DFT results

orthorhombic NbVO₅ (Pmn2₁) by PBE => energy of formation -2.5 eV per atom
tetragonal ordered K₀.₅Rb₀.₅LaSn₂O₆ (I4/mmm) by vdW-DF (remark: doubtful: it includes the strain energy of another functional's geometry) => energy of formation -2.2 eV per atom
monoclinic H₄SnN₂F₂ (C2/m), sheet, layer count 1 by SevenNet-l3i5+D3(BJ) (machine-learned potential) => energy of formation -1.0 eV per atom
trigonal SnTaVS₆ (P312) by PBE+D3(BJ) => energy of formation -0.8 eV per atom
CuPt-ordered Ga2AsSb (R3m) by PET-OMat-S (machine-learned potential) => energy of formation -0.2 eV per atom
trigonal Cd₂ZnSTe₂ (P3m1) by LDA (remark: doubtful: it includes the strain energy of another functional's geometry) => energy of formation -0.4 eV per atom
In2AlGaAs3Sb (Pmm2) by PBEsol => energy of formation -0.2 eV per atom
monoclinic ordered W₀.₂₅Mo₀.₇₅S₂ (Cm) by r2SCAN+rVV10 (remark: doubtful: it includes the strain energy of another functional's geometry) => energy of formation -1.0 eV per atom
orthorhombic Li₄GeS₂O₂ (Cmcm) by rSCAN (remark: doubtful: it includes the strain energy of another functional's geometry) => energy of formation -1.6 eV per atom
tetragonal ordered PdSi₀.₂₅Ge₀.₇₅ (I4mm) by r2SCAN => energy of formation -0.4 eV per atom
rhombohedral ordered AlP₀.₇₅As₀.₂₅ (R3m) by r2SCAN (remark: doubtful: it includes the strain energy of another functional's geometry) => energy of formation -0.7 eV per atom
tetragonal Ba₂TiMnSb₄ (I4̄m2) by PBEsol (remark: doubtful: it includes the strain energy of another functional's geometry) => energy of formation -0.6 eV per atom
tetragonal KInSe₂ (I4̄2d) by r2SCAN (remark: doubtful: it includes the strain energy of another functional's geometry) => energy of formation -1.1 eV per atom
AgGaAsBr (Cc) by optB88-vdW (remark: doubtful: it includes the strain energy of another functional's geometry) => energy of formation -0.3 eV per atom
Hf3Si2 (P4/mbm) by r2SCAN => energy of formation -0.8 eV per atom
Bi2Sb2S3Te3 (Cm) by optB88-vdW => energy of formation -0.3 eV per atom
trigonal Al₃NPAs (P3m1) by PET-OMAD-S+D3(BJ) (machine-learned potential) => energy of formation -0.5 eV per atom
SnHf₂Se₆, sheet by MACE-MPA-0 (machine-learned potential) => energy of formation -1.0 eV per atom
rhombohedral GdYAl₂O₆ (R32) by PBE => energy of formation -3.3 eV per atom
rock-salt YBi (Fm3̄m) by revPBE (remark: doubtful: it includes the strain energy of another functional's geometry) => energy of formation -0.9 eV per atom [expt.: formation enthalpy = -44 kcal/mol (NaCl type)]
hexagonal ordered Ta₀.₅Nb₀.₅N (P6̄m2) by r2SCAN+SOC (remark: doubtful: it includes the strain energy of another functional's geometry) => energy of formation -1.3 eV per atom
trigonal In₂NAs (P3m1) by PET-OMAD-S (machine-learned potential) => energy of formation 0.1 eV per atom
hexagonal BN (P6̄m2) by revPBE (remark: doubtful: it includes the strain energy of another functional's geometry) => energy of formation -1.2 eV per atom [expt.: BN (hexagonal, P63/mmc): formation enthalpy = -252.3 kJ/mol (298 K)]
Tl2SeS (Ima2) by PBEsol => energy of formation -0.2 eV per atom